* bare C54-TiSi2(001), bis(acetylacetonato)dioxomolybdenum adsorbed, 1.57 nm² cell: r2SCAN+rVV10 (remark: not checked against measurements; includes a rearrangement of the surface; the slab has a lower form) molecular ΔE$_{ads}$ (negative for binding) -4.74 eV
* GeHI$_2$⁻ + H dissociation channel of electron attachment to an isolated GeH$_2$I$_2$ molecule: CCSD(T)//ωB97X-D3(BJ) (remark: not checked against measurements) 0 K thermochemical threshold energy 0.03 eV
* bare (111) face of copper, TaCl5 adsorbed on a full inhibitor layer of aniline (bound by aniline → C6H6N* + ½ H2; 5.4 per nm²), less one molecule per cell,, 1.48 nm² of surface per supercell: rev-vdW-DF2//r2SCAN+rVV10 (remark: not checked against measurements) molecular ΔE$_{ads}$ (negative for binding) -0.43 eV
* polar o-HfO$_2$ with 18.8% of the cations replaced by Ce, zero stress, one Hf$_{26}$Ce$_6$O$_{64}$ special quasirandom structure (SQS): r2SCAN+rVV10 orientationally averaged static dielectric constant, clamped cell 25.2, clamped static relative permittivity along a (long axis) 21.8, static dielectric constant along b at fixed strain 26.0, low-frequency dielectric constant along [001], the polar axis, at constant strain 28.0
* gas-phase protolysis Ir(acac)(cod) + N2H4 → Ir(NH2NH)(cod) + Hacac, Hacac: acetylacetone (enol), acac: acetylacetonate, cod: 1,5-cyclooctadiene: transition-state theory with Eckart tunneling on r2SCAN-D4//ωB97X-D3(BJ) (remark: the same calculation in ωB97M-V missed its lab check on rates) base-10 logarithm of the limiting high-pressure rate constant k$_∞$ in cm³ molecule⁻¹ s⁻¹ at 100 °C -23.6, base-10 logarithm of the limiting high-pressure rate constant k$_∞$ in cm³ molecule⁻¹ s⁻¹ at 200 °C -21.6, base-10 logarithm of the limiting high-pressure rate constant k$_∞$ in cm³ molecule⁻¹ s⁻¹ at 300 °C -20.4, base-10 logarithm of the limiting high-pressure rate constant k$_∞$ in cm³ molecule⁻¹ s⁻¹ at 400 °C -19.5
* ALD surface step MoO$_2$Cl$_2$* + Si* → MoO$_2$Cl* + SiCl* on Mo(110) with 16.9 nm⁻² of preadsorbed Si, slab area 1.12 × 10⁻¹⁴ cm² per cell: optB88-vdW//rev-vdW-DF2 (remark: the same calculation in rev-vdW-DF2 missed its lab check on clean surfaces' barriers; the clean surface's value is doubtful) ΔE$_{TS}$ relative to the clean surface (gas-phase reference for both) 3.69 eV
* N on O's site in amorphous Ga2O3, at an O site originally bonded to Ga at 1.86 Å, Ga at 1.94 Å, Ga at 2.05 Å, Ga at 2.08 Å: DFT-HSE06 (remark: a learned potential made the glass; not checked against measurements, and a related check on crystals missed; a single hole may be bound too weakly; one site in one model) effective electron–electron correlation energy U -0.55 eV
* splitting of a free YCl$_3$(AsH$_3$) molecule into neutral YCl$_2$(AsH$_3$) and Cl fragments: CCSD(T)//ωB97X-D3(BJ) (remark: not checked against measurements) D_0 5.71 eV
* reaction W(N(CH3)2)2* + H* → W(N(CH3)2)* + HN(CH3)2* on Si-terminated tetragonal WSi2(112): rev-vdW-DF2 (remark: this method missed its lab check; only an estimate, as no saddle converged) energy barrier measured from the isolated adsorbed reactants 1.48 eV
* dissociative electron ionisation of an isolated RhBr$_4$ molecule into RhBr$_3$⁺, atomic bromine and 2 outgoing electrons: r2SCAN-D4//ωB97X-D3(BJ) (remark: not checked against measurements; a ground state's spin is unsure) 0 K thermochemical threshold energy 10.95 eV
* MoOBr$_3$ on the Si-terminated (110) surface of Mo$_3$Si: detailed balance with unit sticking on rev-vdW-DF2 (remark: this method missed its lab check on binding energies; some starts fell apart, so it may be short-lived) log₁₀ of the desorption rate coefficient in s⁻¹ at 200 °C -17.9, log₁₀ of the desorption rate coefficient in s⁻¹ at 300 °C -11.4, log₁₀ of the desorption rate coefficient in s⁻¹ at 400 °C -6.8
* isolated system of one neutral cobalt atom and one neutral tellurium atom, sign convention: + for a positive Te end, state: lowest found: scalar-relativistic r2SCAN dipole moment at a separation of 0.7 Å -2.53 D, dipole moment at a separation of 0.8 Å -1.03 D, dipole moment at a separation of 0.9 Å -0.85 D, dipole moment at a separation of 1 Å -0.51 D, dipole moment at a separation of 1.1 Å -0.60 D, dipole moment at a separation of 1.2 Å 0.78 D
* polar o-HfO$_2$ with 6.25% of the cations replaced by Gd and 1.56% of the O sites left vacant as compensation, single-domain (111) epitaxial film at -1% in-plane biaxial strain, single Hf$_{30}$Gd$_2$O$_{63}$ SQS, 1 ∥ long axis, 3 ∥ polarization defined relative to the fluorite phase: DFT (LDA) (remark: not checked against measurements) piezoelectric tensor component e$_{33}$ -1.59 C/m², piezoelectric tensor component e$_{31}$ -0.91 C/m², piezoelectric tensor component e$_{32}$ -1.37 C/m², piezoelectric tensor component e$_{15}$ -0.08 C/m², piezoelectric tensor component e$_{24}$ 0.72 C/m²
* substitutional N at the O site in low-density amorphous InGaZnO$_4$ (ρ = 5.24 g/cm³), threefold O site in the pristine host, with Ga at 1.83 Å, Zn at 1.98 Å and In at 2.05 Å: DFT-HSE06 (remark: a learned potential made the glass; not checked against measurements, and a related check on crystals missed; a single hole may be bound too weakly; one site in one model) effective electron–electron correlation energy U 0.99 eV
* In-Ga-O in the amorphous phase (In:Ga at. ratio 1:1), O atom (bonded to 3 Ga; 2.82 Å from the defect) at an O vacancy holding two H (charge 0; as two H on metals; the missing O was bonded to 2 In and 1 Ga; nearest metals Ga at 1.9 Å, In at 2.1 Å, In at 2.2 Å, Ga at 3.6 Å and In at 3.7 Å): LAK on r2SCAN geometries (remark: such values missed their lab check; a learned potential made the glass) nuclear quadrupole coupling constant C_Q of ¹⁷O 6.02 MHz
* polar Pca2₁ phase of Hf$_{0.5}$Zr$_{0.5}$O$_2$ with 3.12 cat.% Gd and 3.12 cat.% Ta, stress-free cell, one SQS of composition Hf$_{15}$Zr$_{15}$GdTaO$_{64}$, uniform +P to -P reversal, polar ↔ spacer layers: HSE06 on r2SCAN+rVV10 geometries (remark: not checked against measurements; may be too low, as this method's own top may lie elsewhere; another path to the same state is lower) ferroelectric switching energy barrier 41.7 meV per formula unit